DFT results

## initially bare anatase TiO2(101), after replacing 2.6 O per nm² by 2 Br each, reaction O(surface) + 2 HBr(g) → 2 Br(surface) + H2O(g), 1.16 nm² cell
HSE06//r2SCAN+rVV10 results
remark: not checked against measurements
mean reaction energy (from zero up to this coverage): -0.70 eV
mean reaction energy (from 1.7 per nm² up to this coverage): -0.67 eV

## a-In–Ga–Zn–O with cation ratio In:Ga:Zn = 1:1:2, O atom (bonded to 2 In and 1 Zn; 3.17 Å from the defect) at an O vacancy (charge 0; the missing O was bonded to 1 Ga and 2 Zn; nearest metals Ga at 1.5 Å, Zn at 1.6 Å, Zn at 1.7 Å, Zn at 3.2 Å and Ga at 3.3 Å)
LAK on r2SCAN geometries results
remark: such values missed their lab check; a learned potential made the glass
quadrupole coupling C_Q of ¹⁷O: 2.60 MHz

## amorphous Al2O3 with 7.2 F atoms/nm², surface O atom (bonded to 2 Al, and to B of the adsorbate; 2.0 Å below the adsorbate-free surface's top heavy atom) beside intact adsorbed BF3, at a coverage of 0.90/nm²
HSE06 ΔSCF on r2SCAN+rVV10 geometries results
remark: its lab check passed, but had no case like this; one small patch, and a learned potential made the glass; the surface is metastable, as it has a lower form; a bond of the surface opens
core-level O 1s binding energy (from the vacuum level of the adsorbate-free surface, calibrated to one measured line): 538.52 eV
core-level O 1s binding-energy shift (relative to the substrate's own line): 0.80 eV

## zircon (ZrSiO4), Mg interstitial defect, most stable configuration on the diffusion path
hybrid DFT (HSE06) results
remark: not checked against measurements
relaxation volume (charge +2, Fermi level at the valence band top): 8.7 Å³
relaxation volume (charge +2, Fermi level at the conduction band bottom): 17.5 Å³

## wurtzite GaN in P63mc, Ge on N's site, charge +2, spin 3/2, about C3v symmetry, nucleus: Ga with 4 N at 1.92 to 1.96 Å, 5.0 Å from the atom with the most spin, mean of 6 alike
DD-PBE0 on HSE06 geometries results
remark: the isotropic part lacks core polarization
isotropic ⁶⁹Ga hyperfine coupling a: 3.64 MHz
axial ⁶⁹Ga hyperfine coupling b (A∥ = a + 2b): 1.40 MHz

## an isolated pair of neutral O and Zn atoms, lowest electronic state found, relative to the separate atoms
scalar-relativistic ωB97M-V results
remark: not checked against measurements
interaction energy (0.4 Å apart): 927.0 eV
interaction energy (0.45 Å apart): 646.4 eV
interaction energy (0.5 Å apart): 460.5 eV
interaction energy (0.6 Å apart): 248.6 eV
interaction energy (0.7 Å apart): 143.2 eV
interaction energy (0.8 Å apart): 85.29 eV

## Ru(0001) (clean surface), (cyclopentadienyl)tris(dimethylamido)hafnium adsorbed on a full inhibitor layer of iodoethane (bound by EtI → C2H4* + I* + ½ H2; 2.5 per nm²), surface cell area 1.57 nm²
r2SCAN+rVV10 results
remark: not checked against measurements
molecular adsorption energy (negative if bound): -0.94 eV

## gas-phase reaction SnMe3(tBu) → SnHMe3 + Me2C=CH2
transition-state theory on ωB97M(2)//PBE0-D3(BJ) results
remark: not checked against measurements
log10 of the high-pressure rate constant in s⁻¹ (200 °C): -24.0
log10 of the high-pressure rate constant in s⁻¹ (300 °C): -17.4
log10 of the high-pressure rate constant in s⁻¹ (400 °C): -12.7

## zinc-blende GeSi in F-43m, interstitial H, ordered model, charge -1, no free-carrier scattering, 1e20 defects/cm³
HSE06 (partly with r2SCAN force constants) + T-matrix and Boltzmann transport results
remark: the same calculation in r2SCAN missed its lab check on dopants that give free carriers; from a small supercell, whose images affect the defect strongly; the real, disordered material conducts heat much less well
lattice thermal conductivity at 300 K (with only the defect's force-constant change, as if it had no mass): 85.0 W/(m K)

## β-silicon nitride, N-on-Si antisite defect, spin-polarized, total moment 1 μB at charge state -4 and 0 μB at charge state -5
HISS results
remark: one charge is never the lowest (negative U); the same atoms are lower as another defect; an unsure charge correction; such values missed their lab check
vertical photoionization energy (electron release from charge -5): 3.01 eV
vertical emission energy if radiative (hole capture at charge -5): 3.62 eV

## amorphous SiO2 with 4.1 OH per 100 Å² of surface, reaction O-H* + HfI4 → O-HfI3* + HI at a full inhibitor layer of butylphosphonic acid (bound by BuPO3H2 + OH* → PC4H10O3* + H2O; 3.4 per nm²), less one molecule per cell,, A = 1.45 nm², P = 10 Pa
transition-state theory on ωB97M-V//r2SCAN+rVV10 results
remark: not checked against measurements; an unconfirmed saddle; one patch of a glass that a learned potential made; the separated products may be too high; the slab has a lower form; with estimated vibrations
log10 of the net rate per site in s⁻¹, ignoring competing reactions (150 °C): -6.0
log10 of the net rate per site in s⁻¹, ignoring competing reactions (250 °C): -2.3
log10 of the net rate per site in s⁻¹, ignoring competing reactions (350 °C): 0.1

## the reaction Ti(NH)Br3* → TiNBr3* + H* on N/Ti-terminated TiN(100)
r2SCAN+rVV10//rev-vdW-DF2 results
remark: the same calculation in rev-vdW-DF2 missed its lab check
activation barrier from the adsorbed reactant: 1.58 eV